First-principles data

single Si atom adsorbed on Mo(100) by DFT (PBEsol) → shortest distance to an Mo atom at the transition state of the lowest-barrier hop 2.39 Å, transition-state height above the clean surface's topmost atom, for the lowest-barrier hop 0.94 Å, Bader charge at the transition state of the lowest-barrier hop -0.30 e, Hirshfeld spin moment (absolute value) of the diffusing adatom at the top of the lowest hopping barrier 0.00 μB
isolated B adatom on clean β-Mo₂N(001) by rev-vdW-DF2 → shortest distance to an Mo atom at the transition state of the lowest-barrier hop 2.08 Å, transition-state height above the clean surface's topmost atom, for the lowest-barrier hop 1.17 Å, Bader charge at the transition state of the lowest-barrier hop -0.29 e, Hirshfeld spin moment (absolute value) of the diffusing adatom at the top of the lowest hopping barrier 0.00 μB